First-principles data

dissociative electron attachment to gas-phase MoOCl₂ yielding MoCl₂⁻ + O / B2GP-PLYP-D3(BJ)//ωB97X-D3(BJ) (remark: not checked against measurements) / thermochemical threshold at 0 K: 4.53 eV
organosilicate glass (SiCOH) with two methyl groups to three Si (modelled as Si27C18O45H54), one HCl molecule, at one cell's lowest site, centred 2.67 Å from the nearest atom of the undisturbed glass, closest contact H to O 1.80 Å, at rest / r2SCAN+rVV10 (remark: the glass is a bond-switching model) / Bader charge q_mol of the molecule: -0.02 e / length of the intramolecular bond (r_intra): 1.307 Å / maximum atomic displacement of the glass: 0.30 Å / glass deformation energy E_def: 0.05 eV
gas-phase reaction WCl5(PH3) → WCl5 + PH3 / a collision-limit estimate on CCSD(T)//PBE0-D3(BJ) (remark: not checked against measurements; spin-orbit coupling is treated only roughly) / log10 of an upper bound on the high-pressure rate constant in s⁻¹ at 200 °C: 9.8 / log10 of an upper bound on the high-pressure rate constant in s⁻¹ at 300 °C: 11.0 / log10 of an upper bound on the high-pressure rate constant in s⁻¹ at 400 °C: 11.8
the gas-phase reaction SiCl3(NMe2) → SiCl3 + NMe2 / a collision-limit estimate on PBE0-D3(BJ) (remark: not checked against measurements) / log10 of an upper bound on the high-pressure rate constant in s⁻¹ at 200 °C: -22.8 / log10 of an upper bound on the high-pressure rate constant in s⁻¹ at 300 °C: -15.4 / log10 of an upper bound on the high-pressure rate constant in s⁻¹ at 400 °C: -10.2
Ir(PF₃)₄* dissociation into Ir(PF₃)₃* and PF₃* on the Al/Ir-terminated IrAl(110) surface / optB88-vdW//rev-vdW-DF2 (remark: the same calculation in rev-vdW-DF2 missed its lab check; the saddle is mainly another motion than the bond's breaking) / reaction barrier measured from the adsorbed reactant: 0.08 eV
Al5Mo (R-3c), interstitial Mo / r2SCAN (remark: not checked against measurements; its lowest form is Mo on Al's site plus Al interstitial; a lower path may exist) / ΔV_m for basal-plane hops: 5.5 Å^3 / Vineyard attempt frequency in the basal plane: 6.0 THz / absolute value of the imaginary vibrational frequency at the transition state for diffusion within the basal plane: 2.8 THz
low-density a-InGaZnO₄ (ρ = 5.53 g/cm³), O atom (bonded to 2 In and 2 Zn at 1.96 to 2.17 Å), quenched sample no. 1, free of defects / r2SCAN (remark: such values missed their lab check; a learned potential made the glass) / C_Q (e²qQ/h) of ¹⁷O: 3.24 MHz / η_Q: 0.18
wurtzite-type ZnO with sodium substituted on 4.17% and indium on 4.17% of the cation sites, unstressed, disorder represented by a single Zn₄₄Na₂In₂O₄₈ quasirandom cell / HSE06 (remark: not checked against measurements) / a lattice parameter: 3.277 Å / c-axis lattice parameter: 5.244 Å
CdMo₆S₈ (R3̄, no. 148), structure optimized with r2SCAN / LAK + Boltzmann transport with a constant relaxation time (remark: the same calculation in r2SCAN missed its lab check on Hall coefficients for a constant mean free path) / normal Hall coefficient at 295 K (low field along a, negative for n-type conduction): -0.222 ×10⁻¹⁰ m³/C / low-field ordinary Hall coeff. (295 K, B ∥ c, n-type negative): -7.55 ×10⁻¹⁰ m³/C / ordinary ⟨R_H⟩ (295 K, B → 0, orientation average): -2.66 ×10⁻¹⁰ m³/C
gas-phase reaction SiI2(CH3)2 → SiI(CH3)2 + I / PBE0-D3(BJ) / molar enthalpy of reaction at 298 K: 310.9 kJ mol⁻¹ / molar reaction entropy at 298 K, 1 bar: 145 J/(mol K)
clean W(110) surface, surface W atom (bonded to H and 10 W, and to Si of the adsorbate; 0.1 Å above the adsorbate-free surface's top heavy atom; one of 3 alike) beside reacted SiH4 (split into SiH3 (on W) and H (on W)), coverage 0.88 × 10¹⁴ cm⁻² / RPBE ΔSCF on r2SCAN+rVV10 geometries (remark: its lab check passed, but had no case like this; other products may be lower) / W 4f7/2 core-electron binding energy (CEBE) from E_F on a scale anchored to one measured line: 31.13 eV / W 4f7/2 relative binding energy (substrate line set to zero): -0.26 eV
aqueous cleavage of the B-N bond of B(NH2)(OH)-NHB(NH2)2 (a cluster model of boron nitride) by acid hydrolysis with H3O⁺, 3 additional explicit H₂O, etchant at 1 mol L⁻¹, associative reaction path / ωB97M-V/C-PCM//B3LYP-D4 (remark: this method missed its lab check; the change with temperature is unreliable; probably overstates the barrier, as another protonated group would leave first) / log10 of the per-bond transition state theory rate in s⁻¹ at 80 °C in 1 M etchant: 4.6 / log10 of the per-bond transition state theory rate in s⁻¹ at 160 °C in 1 M etchant: 5.9
(101̄0)-oriented β-phase Si₃N₄, starting from a bare surface, with 3.0 adsorbed Cl per square nanometer, reaction Cl(g) → Cl(surface), 1.32 nm² supercell / rev-vdW-DF2//r2SCAN+rVV10 (remark: not checked against measurements; a rebuilt layer, which a real surface needn't reach) / integral reaction energy at this coverage, averaged from zero coverage: -4.45 eV
the aqueous equilibrium [Sc(HO2)2(H2O)4]⁺ + HO2⁻ ⇌ [Sc(HO2)3(H2O)3] + H2O, ligand, in any protonation state: peroxide / r2SCAN-D4/SMD//B3LYP-D4 with no outer waters (remark: the same calculation in ωB97M-V/SMD missed its lab check; the method's mean absolute error on like measurements is 8.8 log units) / log stability constant (log₁₀ K) at 25 °C: 11.7
Pb-doped Cu Σ5 (210)[001] symmetric tilt grain boundary (fcc), Cu-site substitution, d = 1.7 Å from the GB plane, GB area per solute 0.86 nm² / r2SCAN (remark: this method missed its lab check) / solute binding energy relative to a substitutional site in bulk Cu, negative if bound: -0.85 eV
clean Mo(110) surface, tetrakis(dimethylamido)molybdenum adsorbed on a full inhibitor layer of butanethiol (bound by BuSH → C4H9S* + ½ H2; 5.9 per nm²), surface cell area 1.54 nm² / rev-vdW-DF2//r2SCAN+rVV10 (remark: not checked against measurements) / molecular E_ads, negative for exothermic adsorption: -0.41 eV
the reaction AlH(CH3)2Br* → AlH(CH3)Br* + CH3* on Al-terminated Al3Ti(110) / RPBE//rev-vdW-DF2 (remark: this method puts whole depositions too far uphill) / reaction energy E_rxn, non-interacting separate adsorbates: -0.30 eV
loss of SiI₃ from adsorbed cyclo[CH(SiI₃)CHCHCHCH] to give Cp(ads) and SiI₃(ads) on C49-TiSi₂(021) terminated by silicon (cell setting a < c < b) / harmonic transition-state theory on r2SCAN+rVV10//rev-vdW-DF2 (remark: the same calculation in rev-vdW-DF2 missed its lab check on barriers) / log10(k_f/s⁻¹) at 200 °C: 1.0 / log10(k_f/s⁻¹) at 300 °C: 3.3 / log10(k_f/s⁻¹) at 400 °C: 4.9 / log10 of the reactive uptake coefficient per gas-surface collision at T = 300 °C: -3.6
Rb + Ta system (two neutral atoms in free space), classical trajectories on the repulsive branch of the lowest potential curve found, at the stated c.m. energy / scalar-relativistic r2SCAN (remark: not checked against measurements) / momentum-transfer cross section at 100 eV: 5.13 Å² / momentum-transfer cross section at 300 eV: 3.24 Å² / momentum-transfer cross section at 1000 eV: 1.81 Å² / momentum-transfer cross section at 3000 eV: 1.00 Å²
dissociative ionization of gaseous IrO₂ into IrO + O⁺ + 2 e⁻ by electron impact / B2GP-PLYP-D3(BJ)//ωB97X-D3(BJ) (remark: not checked against measurements; includes a large, rough spin-orbit shift; a ground state's spin is unsure) / thermochemical threshold at 0 K: 19.42 eV
hydroxyl-covered monoclinic HfO₂(1̄11) with OH densities of 2.3 nm⁻² (terminal) and 2.3 nm⁻² (bridging), surface Hf atom (bonded to 6 O, and to O of the adsorbate; 1.8 Å below the adsorbate-free surface's top heavy atom; one of 2 alike) beside reacted acetylacetone (enol) (split into C5H7O2 (on Hf) and H (on O)), coverage 0.76 × 10¹⁴ cm⁻² / PBEsol ΔSCF on r2SCAN+rVV10 geometries (remark: its lab check passed, but had no case like this; its calibration, in a metal, may not carry over; other products may be lower; less sure for a transition metal in a compound) / Hf 4f7/2 XPS binding energy referred to the vacuum level of the surface before adsorption and calibrated to a single measured peak: 21.09 eV
amorphous oxide with a metal composition of In:Ga:Zn = 3:1:2, O atom (bonded to 2 In and 2 Zn; to 2 In and 1 Zn without the defect; 3.44 Å from the defect) at interstitial H (charge -1; as a hydroxyl; nearest metals In at 2.4 Å, In at 2.5 Å, Ga at 2.6 Å, Zn at 2.7 Å and Zn at 2.8 Å) / r2SCAN (remark: such values missed their lab check; a learned potential made the glass; metals trap two of the electrons, and in HSE06 such forms are almost never as stable as charge +1) / C_Q (e²qQ/h) of ¹⁷O: 2.70 MHz / η_Q: 0.67
wurtzite AlN (P6₃mc, no. 186), vacancy–B defect pair (VAl–BAl), charge 0, spin 3/2, about C1 symmetry, nucleus: N with 3 Al at 1.85 Å, 3.42 Å from the atom with the most spin / HSE06 / ¹⁴N isotropic hyperfine coupling constant: 9.81 MHz / dipolar hyperfine coupling T of ¹⁴N (A∥ = A_iso + 2T): 7.28 MHz / ¹⁴N NQCC: 2.93 MHz / quadrupolar asymmetry parameter η_Q: 0.01 / net spin within the atom's Voronoi cell: 0.465 electrons / PAW-sphere s spin population of the atom: 0.016 electrons
a-In-Zn-O (cation ratio In:Zn = 1:2), In atom (bonded to 5 O; 2.54 Å from the defect) at an O vacancy holding two H (charge +2; as one H on metal and a hydroxyl; the missing O was bonded to 2 In and 2 Zn; nearest metals Zn at 1.9 Å, In at 2.0 Å, In at 2.3 Å, Zn at 3.0 Å and Zn at 3.5 Å) / HSE06 on r2SCAN geometries (remark: such values missed their lab check, which had only other elements; a learned potential made the glass) / QCC C_Q for In-115: 109 MHz
quartz (SiO₂) (P3₂21, no. 154), Cu substituting for Si (CuSi), global-minimum configuration found for each charge state / DD-r2SCAN (remark: the supercell may bias an open shell's anisotropy; not checked against measurements) / sensitivity of the defect formation energy to biaxial tensile strain in the (001) plane, charge state -2, electron chemical potential at the VBM: -69 meV/% / lowest slope of formation energy vs. tensile strain among defect orientations, uniaxial stress along [100], charge -2, Fermi level at the valence band maximum: -44 meV/% / formation energy change per unit tensile strain under [100] uniaxial stress, highest value over orientations, q = -2, E_F at the valence band maximum: -6 meV/%
gas-phase dissociative ionization e⁻ + YCp → Y + Cp⁺ + 2 e⁻ / PBE0-D3(BJ)//ωB97X-D3(BJ) (remark: not checked against measurements; a ground state's spin is unsure; an atom's spin-orbit lowering may be too small) / thermochemical threshold at 0 K: 12.21 eV
gas-phase dissociative electron attachment e⁻ + SiEt2Cl2 → SiEt2Cl⁻ + Cl / B2GP-PLYP-D3(BJ)//ωB97X-D3(BJ) (remark: not checked against measurements) / thermochemical threshold at 0 K: 3.38 eV
the reactant complex of the gas-phase ligand exchange SiH2Cl2 + AlI3 → SiHCl2I + AlHI2, singlet / ωB97X-D3(BJ) / d(Si–H) for the bond broken by the reaction: 1.47 Å / silicon-hydrogen bond order from Mayer analysis for the bond that the reaction breaks: 0.94 / d(Al–I) for the bond broken by the reaction: 2.47 Å / aluminum-iodine bond order from Mayer analysis for the bond that the reaction breaks: 1.13 / silicon–iodine distance for the bond that the reaction forms: 3.60 Å / MBO(Si–I) for the bond formed during the reaction: 0.09
clean Ru(0001) surface, reaction HfCl4 → HfCl3* + Cl* at a full inhibitor layer of butanethiol (bound by BuSH → C4H9S* + ½ H2; 5.7 per nm²), less one molecule per cell,, surface cell area 1.57 nm² / optB88-vdW//r2SCAN+rVV10 (remark: not checked against measurements; the top may be a constrained point on the way into the layer) / TS energy relative to separated reactants: 0.06 eV / E_TS(inhibited) − E_TS(uninhibited), each at its best site: 2.30 eV
Mg+Hf co-substituted AlN in the zinc blende structure (cation site fractions: Mg 8.33%, Hf 8.33%), unstressed, disorder represented by a single Al₄₀Mg₄Hf₄N₄₈ quasirandom cell / HSE06 on r2SCAN+rVV10 geometries (remark: not checked against measurements) / ΔE relative to wurtzite: 58.8 meV per formula unit
α-In₂Se₃ homobilayer (both tetrahedrally coordinated sides at the interface) switching from AcBbA BcCaB to AcBbA CaAbC by interlayer sliding, ε_xx = ε_yy = +4%, atomic planes listed from the bottom, A/B/C for anions and a/b/c for cations / optB86b-vdW (remark: not checked against measurements) / lattice const. (fixed to the 1L value at this strain): 4.209 Å / change in the electrostatic potential jump, upper minus lower vacuum: -38.8 mV / half the magnitude of the change in 2D out-of-plane polarization on switching: 0.172 pC/m / monolayer C11^2D: 49.6 N/m / monolayer C12^2D: 18.8 N/m
C (Fd3̄m, no. 227), Li in an interstitial position (Liᵢ), charge -1, defect conc. 1E20 cm-3, w/o free-carrier scattering / HSE06 (partly with r2SCAN force constants) + T-matrix and Boltzmann transport (remark: the same calculation in r2SCAN missed its lab check on dopants that give free carriers; from a small supercell, whose images affect the defect strongly) / lattice thermal conductivity (LTC) at T = 200 K: 2140 W/m-K / lattice thermal conductivity (LTC) at T = 400 K: 704 W/m-K / lattice thermal conductivity (LTC) at T = 600 K: 527 W/m-K